Simulation summary

| Compound | Theory | Length of the breaking C-H bond in the transition state [Å] | Magnitude of the imaginary frequency at the transition state in the rigid-slab approximation [cm^-1] | q_Bader(ads) at the TS [e] | ZPVE correction to the forward barrier height [eV] |
|---|---|---|---|---|---|
| CH3CHCH2* dissociation to CH3CHCH* + H* on the TiN(100) surface exposing both N and Ti | rev-vdW-DF2 | 1.54 | 1000 | -0.16 | -0.15 |